Simulation summary

Formula; System; Method; Remark; Overall barrier (without zero-point energy) [eV]; Zero-point correction to the barrier [eV]; Rate prefactor (300 °C) [s⁻¹]
inward diffusion of F at the Rh(111) surface; 1.8 F atoms/nm², from its most stable site on the surface to that 2.15 to 4.3 Å deep; rev-vdW-DF2; "not checked against measurements; the saddle leads to a state with a displaced host atom"; 6.82; 0.02; 8.4e+11